Computed values

Au1 Rb1 Te2 Zn1 (Cmme, No. 67), (010) biaxial strain, ε = -1.2% by HSE06 -> calculated lowest direct band-gap energy E_dir 2.651 eV, strain energy E_s 1.006 meV atom⁻¹, average in-plane stress (σ_xx + σ_yy)/2 (tensile > 0) -0.363 GPa
Ba3Sr3Pb2SbGe3 (C2), +2% biaxial strain in the (010) plane by SevenNet-l3i5 (machine-learned potential) -> volume 36.4 Å^3/atom